DFT results

Crystal; Symmetry; Functional; Remark; Result
RhO(OH) (rhodium(III) oxide hydroxide); #43; r²SCAN+D4; -; calculated band gap 1.37 eV
CsNiCrF6; #74; DFT (PBE); -; volume 15.7 Å³ per atom
Ba2TaMoO6; Fm-3m; DFT (r2SCAN); -; "shear modulus 101 GPa; Young's modulus 253 GPa"
SrCdHf2O6; #26; DFT (r2SCAN); -; energy of formation -3.19 eV per atom
Li5GaO4 (pentalithium gallate); #115; DFT (r2SCAN); -; "density 2.93 g/cm³; energy above competing phases 47 meV/atom; cohesive energy 4.26 eV/atom"
C2N2S; #64; r²SCAN+D4; -; calculated least direct gap 4.10 eV
Ba12Cr10O25(BO3)2; R3; r²SCAN+U; the magnetic order is undecided; "largest atomic moment 2.39 μB; magnetisation 0.00 T; lead of parallel spins over the best other order -93 meV per magnetic atom"
Ge2O3Cl2; #37; r²SCAN+D4; -; volume 22.2 Å³ per atom